Simulation summary

LDA predicts that hexagonal silicon carbide (P63/mmc) has a density of electronic states g(E) within roughly 0.2 eV on either side of the Fermi level of 0.117 states/eV per atom.
PBE gives rhombohedral MoV3O6 (R3) (uniaxial strain ∥ [0001]: -1.2%) (remark: doubtful) a density of electronic states g(E) within roughly 0.2 eV on either side of the Fermi level of 0.404 states/eV per atom, a degree of spin polarisation around E_F of 73.68 %, a maximum local spin moment of 1.300 μB, a strain energy of 0.976 meV atom⁻¹ and a uniaxial normal stress (compression negative) of -2.270 GPa.
PBEsol predicts that tetragonal PdNi (P4/nmm) has a density of electronic states g(E) within roughly 0.2 eV on either side of the Fermi level of 1.389 states/eV per atom, an average Fermi velocity of 2.673 10⁵ m/s, a degree of spin polarisation around E_F of -65.12 %, a polycrystalline shear modulus in the Voigt-Reuss-Hill approximation of 78.12 GPa, a Young's modulus E in the Hill approximation of 208.5 GPa and a single-crystal elastic constant C11 of 317.1 GPa.
PBE gives monoclinic AlBSb2 (C2/m) a density of electronic states g(E) within roughly 0.2 eV on either side of the Fermi level of 0.118 states/eV per atom.
TPSS gives In5NSb4 (R3m) a density of electronic states g(E) within roughly 0.2 eV on either side of the Fermi level of 0.183 states/eV per atom.
PW91+SOC predicts that cubic Sn2Au (Fm-3m) (at the lattice parameters of AuGa2) has a density of electronic states g(E) within roughly 0.2 eV on either side of the Fermi level of 0.465 states/eV per atom.
LDA predicts that cubic MnAgNa2F6 (Fm-3m) has a density of electronic states g(E) within roughly 0.2 eV on either side of the Fermi level of 0.172 states/eV per atom, a degree of spin polarisation around E_F of 100 % and a maximum local spin moment of 3.982 μB.
PBEsol gives orthorhombic NiPdPtRu (Pmmm) a density of electronic states g(E) within roughly 0.2 eV on either side of the Fermi level of 1.505 states/eV per atom and an average Fermi velocity of 2.856 10⁵ m/s.
GFN1-xTB (tight binding) predicts that hexagonal PtWS4 (P-6m2) (-2% (0001) biaxial strain) has a density of electronic states g(E) within roughly 0.2 eV on either side of the Fermi level of 0.660 states/eV per atom, a strain energy of 3.872 meV atom⁻¹ and a mean in-plane normal stress in the tension-positive convention of -1.802 GPa.
PBEsol gives monoclinic Pt3Se4Te2 (C2/m) (under 0.5 GPa pressure) (remark: doubtful) a density of electronic states g(E) within roughly 0.2 eV on either side of the Fermi level of 0.307 states/eV per atom.
r2SCAN predicts that hexagonal vanadium disilicide (uniaxial strain ∥ [11-20]: -1.6%) has a density of electronic states g(E) within roughly 0.2 eV on either side of the Fermi level of 0.548 states/eV per atom, a strain energy of 4.105 meV atom⁻¹ and a uniaxial normal stress (compression negative) of -6.490 GPa.
PBEsol gives tetragonal Co3Fe (P4/mmm) a density of electronic states g(E) within roughly 0.2 eV on either side of the Fermi level of 1.065 states/eV per atom, an average Fermi velocity of 3.265 10⁵ m/s, a degree of spin polarisation around E_F of -58.45 % and a maximum local spin moment of 2.422 μB.